CaRuGe (Pnma) / r2SCAN / magnetic moment: 0.0 μB per atom
Fe6CoGa (P4/mmm) / r2SCAN / density: 8.07 g/cm³ / energy above competing phases: 33 meV/atom / cohesive energy: 4.54 eV/atom / states at Fermi level: 0.37 per eV per atom
Co2CrBr6 (Pnn2) / r2SCAN+U+rVV10 / largest atomic moment: 3.55 μB / magnetisation: 0.00 T / lead of parallel spins over the best other order: -27 meV per magnetic atom
Fe3CoB4 (Pmm2) / r2SCAN / largest atomic moment: 2.02 μB / magnetisation: 0.47 T / size of the spin polarisation at Fermi level: 22 % / lead of parallel spins over the best other order: -7 meV per magnetic atom
NaAlSbCl7 (Cc) / PBE / magnetic moment: 0.0 μB per atom
La2Cr2O5N (P1) / r2SCAN+rVV10 / density: 6.84 g/cm³ / energy above competing phases: 64 meV/atom / cohesive energy: 6.35 eV/atom
SCl4 (P-1) / r2SCAN+D4 / lattice energy: 89.7 kJ/mol
KZnAs (P63/mmc) / HSE06 / theoretical least direct gap: 1.24 eV
Rb3Mo2I3Br6 (Cm) / r2SCAN+rVV10 / volume: 34 Å³ per atom
Be3P2 (P-4m2) / r2SCAN+rVV10 / magnetic moment: 0.0 μB per atom
Li2(N3)Cl (P42/mmc) / PBE / density: 1.35 g/cm³ / energy above competing phases: 17 meV/atom / cohesive energy: 4.11 eV/atom
La4O4SeS (C2/c) / PBE / formation energy: -3.1 eV per atom
Na3BSe3 (P63/m) / r2SCAN / formation energy: -0.9 eV per atom
LaTaO4 (I41/amd) / r2SCAN / bulk modulus: 118 GPa
CoSc2RuO6 (R3) / r2SCAN+U / formation energy: -2.5 eV per atom
MoBr2F (Immm) / r2SCAN+rVV10 / magnetic moment: 0.8 μB per atom